Computed values

* a-Co65Ta35, melt-quenched, ferromagnetic initial moments: r2SCAN on PBEsol geometries (remark: from only two cells; this functional tends to overestimate metals' moments; a learned potential made the glass) electronic DOS N(ε_F) per atom 0.82 states/(eV atom)
* HfSi2 in Cmcm, unsupported nanowire of diameter 0.41 nm with its axis along [001], made, wire stoichiometry HfSi2, 3 atoms in the 1D unit cell: r2SCAN (remark: magnetic here, unlike the bulk, perhaps spuriously; functionals differ widely on its moments; another spin state competes) g(E_F), electronic density of states per atom at the Fermi level 0.749 states/(eV atom)
* PtAl2 in Fm-3m, unsupported nanowire of diameter 0.94 nm with its axis along [100], made, wire stoichiometry Al16Pt8, 24 atoms in the 1D unit cell: RPBE on rescaled r2SCAN geometries g(E_F), electronic density of states per atom at the Fermi level 0.378 states/(eV atom)
* CuAl2 in I4/mcm, free-standing 1.12 nm thick (101) film, 18 atomic layers, both faces Al-terminated and cut 0.34 Å above the next Cu layer, with 4.3 H atoms/nm² adsorbed in an ordered layer on the top face: r2SCAN electronic density of states D(E_F) per atom of the conducting material 0.300 states/(eV atom)
* Al3V in I4/mmm, chemical (antisite) disorder, D0₂₂, LRO parameter 0.00 on a scale from 0 (random) to 1 (ordered), ferromagnetic initial moments: PBEsol (remark: a cell changed shape, which a film might not allow) g(E_F), electronic density of states per atom at the Fermi level 0.61 states/(eV atom), energy per atom relative to the perfect crystal 0.190 eV/atom
* Al3Sc in Pm-3m, freestanding 1.3 nm thick membrane with (110) surface orientation, made, 9 atomic planes, Al termination on each side, ordered N adsorption on the top surface at 4.2 atoms nm⁻²: RPBE on rescaled r2SCAN geometries electronic density of states D(E_F) per atom of the conducting material 0.408 states/(eV atom)
* VSi2 in P6222, antisite disorder, long-range order parameter 0.76, where 1 is ordered and 0 random, begun with parallel moments: r2SCAN on PBEsol geometries (remark: this functional tends to overestimate metals' moments) g(E_F), electronic density of states per atom at the Fermi level 0.45 states/(eV atom), energy per atom relative to the perfect crystal 0.222 eV/atom
* TiSi2 in Fddd, Zn randomly substituted for Si, 4% of Si sites, equivalent to 2.9 per 100 total lattice sites: LDA on PBEsol geometries g(E_F), electronic density of states per atom at the Fermi level 0.43 states/(eV atom)
* Al3Hf in I4/mmm, freestanding 1.99 nm thick membrane with (001) surface orientation, made, tI8 D0₂₂ lattice, 9 layers thick, both surfaces Al-terminated: r2SCAN g(E_F), electronic density of states per atom at the Fermi level 0.375 states/(eV atom)
* Mo in Im-3m, S randomly substituted for Mo, N_defects/N_sites = 12.0/100: PBEsol g(E_F), electronic density of states per atom at the Fermi level 0.67 states/(eV atom)
* PdSi in Pnma, free-standing 1.23 nm thick (001) film, 16 atomic layers, both faces Si-terminated and cut 0.73 Å above the next Pd layer: PBEsol on rescaled r2SCAN geometries g(E_F), electronic density of states per atom at the Fermi level 0.535 states/(eV atom)
* NiAl in Pm-3m, Ge randomly substituted for Al, 50% of Al sites, equivalent to 25.0 per 100 total lattice sites: PBEsol g(E_F), electronic density of states per atom at the Fermi level 0.33 states/(eV atom)
* W in Im-3m, Ti randomly substituted for W, N_defects/N_sites = 12.0/100: r2SCAN on PBEsol geometries g(E_F), electronic density of states per atom at the Fermi level 0.37 states/(eV atom)
* ScAl in Pm-3m, freestanding 3.1 nm thick membrane with (110) surface orientation, made, 13-layer slab: RPBE on rescaled r2SCAN geometries g(E_F), electronic density of states per atom at the Fermi level 0.482 states/(eV atom)
* RuSi in Pm-3m, freestanding 1.86 nm thick membrane with (110) surface orientation, made, 9-layer slab: RPBE on rescaled r2SCAN geometries g(E_F), electronic density of states per atom at the Fermi level 0.281 states/(eV atom)